Crystal  Symmetry  Case  experiment  Theory  Result
rock-salt neodymium monosulfide  -  +2.4% uniaxial deformation along [001]  unstrained NdS (NaCl type, Fm-3m): band gap 0 eV (a metal, no gap)  SCAN  theoretical band gap Eg 0.00 eV
Bi5SbSe4Te5  Cm, #8  -  -  DFT-LDA  volume 30.1 Å3/atom